| compound | symmetry | theory | remark | result |
|---|---|---|---|---|
| AlZn | Cm, No. 8 | r²SCAN+SOC | - | density of states within about 0.2 eV of the Fermi level 0.293 states/eV per atom |
| MgBiSbF8 | Cm, No. 8 | RS-DDH+SOC | - | calculated band gap 6.62 eV |
| Rb2PdF3Cl | Amm2, No. 38 | r²SCAN+D3(BJ)-ATM | doubtful | mean electron effective mass 2.04 electron masses |
| SrCaSn2N4 | P4mm, No. 99 | DFT-LDA | - | volume 15.6 Å³ per atom |